The reaction C3H9OSi* + H* → C3H10OSi at a full inhibitor layer of (dimethylamino)trimethylsilane (bound by SiMe3(NMe2) + H* → SiC3H9* + C2H7N; 2.7 per nm²) on amorphous WO3 with 4.1 OH/nm² (model of the native oxide on W) (cell footprint 1.46 nm²) was studied in ωB97M-V//r2SCAN+rVV10 (remark: r2SCAN+rVV10 missed its lab check on layers' densities and losses; one patch of a glass that a learned potential made), where its reaction energy including product desorption equals 2.91 eV. An O atom (neighbours Zn at 2.00 Å (which has 4 O), Zn at 2.03 Å (4 O), In at 2.08 Å (4 O), In at 2.20 Å (5 O); 2.93 Å from the defect) at an O vacancy (charge 0; the missing O was bonded to 2 In and 2 Zn; nearest metals Zn at 1.8 Å, In at 1.9 Å, Zn at 2.2 Å, In at 2.5 Å and In at 2.9 Å) in amorphous indium gallium zinc oxide with an atomic ratio of In:Ga:Zn = 2:1:2 was studied in r2SCAN ΔSCF (remark: not checked against measurements; a learned potential made the glass; it may ionize in a larger cell), where its O 1s core-level binding energy shift relative to the O average in the defect-free film equals 0.46 eV. Within HSE06 hybrid DFT, AlB2-type BaGa2 (geometry optimized at the r²SCAN level) is found to have a mean Fermi velocity vF of 5.31 ×10⁵ m/s. Within r2SCAN on r2SCAN+rVV10 geometries, a Cl atom (in Cl3Mo; bonded to Mo, and to Mo of the surface) of the adsorbed product of the step MoCl4* → MoCl3* + Cl* (earlier: MoCl5 dissociates at its bond to Cl) on bare Mo(110) slab (areal coverage of 0.89 per square nanometer) (remark: the product may have lower forms) is found to have a Cl Bader charge (ground state) of -0.61 e, a Bader charge on Cl in the core-hole state, including the charge of the hole of -0.06 e and a ΔN_Bader of the adsorbate (core-hole state minus ground state, overestimates charge transfer) of 0.72. Within HSE06-D3(BJ)//r2SCAN+rVV10, the reaction O-[C3H9Si]* + HfCl4 → O-HfCl3* + [C3H9Si]Cl at a full inhibitor layer of (dimethylamino)trimethylsilane (bound by SiMe3(NMe2) + H* → SiC3H9* + C2H7N; 3.4 per nm²) on non-crystalline TiO2 with 4.1 surface OH groups per square nanometer (cell footprint 1.46 nm²) (remark: not checked against measurements; one patch of a glass that a learned potential made; the top may be a constrained point on the way into the layer) is found to have a transition-state energy relative to the separated reactants of -0.21 eV. Within r2SCAN+rVV10, the reaction Si-O + H2 → Si-H + H-O of one molecule with one Si-O bond in BPSG dielectric containing three boron and two phosphorus atoms per 14 silicon atoms (represented by Si28B6P4O75) (for one representative 1.62 Å Si–O bond, attacked Si coordinated by 4 O, leaving O by 2 Si, Si–O–Si angle 136°) (remark: the glass is a bond-switching model) is found to have a ZPE correction to the energy of the reactant complex (relative to the isolated molecule and pristine glass) of 0.11 eV, a ΔZPE‡ relative to the separated gas molecule and glass host of 0.13 eV and a ZPE correction to the reaction energy (from the gas-phase molecule and pristine glass) of 0.26 eV. one antimony atom on an unsupported 1T-SnS2 monolayer with two sulfur vacancies, one on each side, at the closest possible distance (at the highest point of the minimum-energy path through the sheet) was studied in r2SCAN+rVV10 (remark: the spin state depends on the k-mesh), where its local magnetic moment on the Sb atom from Hirshfeld partitioning equals 0.09 μB and its net magnetic moment (spin) equals 1 μB. Within RPBE//rev-vdW-DF2, the splitting of SiI2CH3* into CH3* and SiI2* on the silicon-terminated (021) face of ZrSi2 (c the shortest axis, b the longest) (remark: not checked against measurements) is found to have an energy of reaction with all species adsorbed separately of -0.34 eV. an isolated neutral Si–Nb atom pair (lowest-energy state found, with respect to the isolated atoms) was studied in scalar-relativistic CCSD(T) (remark: not checked against measurements), where its pair interaction energy at an interatomic distance of 1.2 Å equals 43.28 eV, its pair interaction energy at an interatomic distance of 1.3 Å equals 27.16 eV, its pair interaction energy at an interatomic distance of 1.4 Å equals 16.78 eV, its pair interaction energy at an interatomic distance of 1.5 Å equals 10.33 eV, its pair interaction energy at an interatomic distance of 1.6 Å equals 5.298 eV and its pair interaction energy at an interatomic distance of 1.8 Å equals 0.007 eV. the elementary step SiH3CH2CHCH2* → CH2CHCH2* + SiH3* on Si-terminated PtSi(011) (b < a < c setting) was studied in harmonic transition-state theory on optB88-vdW//rev-vdW-DF2 (remark: the same calculation in rev-vdW-DF2 missed its lab check on barriers), where its log10 of the forward rate coefficient in s⁻¹ at 200 °C equals 2.3, its log10 of the forward rate coefficient in s⁻¹ at 300 °C equals 4.2, its log10 of the forward rate coefficient in s⁻¹ at 400 °C equals 5.6, its log10 of the reverse rate coefficient in s⁻¹ per surface site at 300 °C, for unit coverages of the reacting species equals -0.1 and its log10 of the fraction of gas-phase collisions with the surface that lead to reaction at 300 °C equals -0.1. An In atom (neighbours O at 2.07, 2.16, 2.16, 2.25 and 2.25 Å; nearest metal Ga at 2.97 Å; 2.15 Å from the defect) at an O vacancy (charge +1; the missing O was bonded to 3 In; nearest metals In at 1.8 Å, In at 2.0 Å, In at 2.2 Å, Zn at 3.2 Å and Zn at 3.4 Å) in a-InGaZnO4 at a low density of 4.75 g/cm³ was studied in LAK on r2SCAN geometries (remark: not checked against measurements; a learned potential made the glass; the isotropic part lacks core polarization; this form is never the stable one in HSE06), where its isotropic hyperfine interaction with the indium-115 nucleus equals 80.0 MHz, its ¹¹⁵In HFCC (smallest-magnitude principal component) equals 71.0 MHz, its ¹¹⁵In hyperfine coupling tensor principal component (intermediate in magnitude) equals 73.0 MHz and its principal hyperfine parameter Aii of ¹¹⁵In (largest in magnitude) equals 97.0 MHz. the gas-phase reaction ReI(CO)5 → ReI(CO)4 + CO was studied in a collision-limit estimate on ωB97M-V//PBE0-D3(BJ) (remark: not checked against measurements), where its log10 of the upper limit to the high-pressure-limit rate constant (s⁻¹) at 200 °C equals 3.6, its log10 of the upper limit to the high-pressure-limit rate constant (s⁻¹) at 300 °C equals 6.2 and its log10 of the upper limit to the high-pressure-limit rate constant (s⁻¹) at 400 °C equals 8.0.